Calculated properties

- Pb2SnO4 (lead-tin yellow type I) (I4/mmm), at 12 GPa: DFT-LDA average volume per atom 14 Å3/atom
- C6At6 (P21/c): DFT-LDA average volume per atom 25 Å3/atom
- Au2InBi2 (P63/mmc), at 4 GPa: PET-OMat-S (machine-learned potential) average volume per atom 26 Å3/atom
- RbBaRhF6 (F-43m): hybrid DFT (HSE06) average volume per atom 16 Å3/atom
- Na2CdSiS4 (I-42m): DFT (r2SCAN) average volume per atom 24 Å3/atom
- TiTa4W5 (P4/mmm): DFT (r2SCAN) average volume per atom 17 Å3/atom
- BaCaNi2Si2 (P4mm): DFT (PBEsol) average volume per atom 22 Å3/atom
- HfZr3GeO10 (R3m): DFT (r2SCAN) average volume per atom 11 Å3/atom
- Au2Pb5 (R-3m), at 0.5 GPa: hybrid DFT (HSE06) average volume per atom 29 Å3/atom
- Y2Pt4In3 (P-3m1): DFT (r2SCAN) average volume per atom 21 Å3/atom
- SrAg2SiO3Se (P1): hybrid DFT (HSE06) (remark: doubtful) average volume per atom 17 Å3/atom
- TiCr5Tl2 (P-4m2): OFR2 average volume per atom 14 Å3/atom
- inverse Heusler Mn2CoGe: MACE-MPA-0 (machine-learned potential) average volume per atom 12 Å3/atom
- Cd4Sb2S (I4/mmm): PET-MAD-S 1.6 (machine-learned potential) average volume per atom 28 Å3/atom
- Sc5Pb4 (C2/m): PET-MAD-S 1.6 (machine-learned potential) average volume per atom 24 Å3/atom
- Mg2Hg2SSe3 (R3m), +1.5% uniaxial strain along [1-100]: DFT (PBEsol) average volume per atom 27 Å3/atom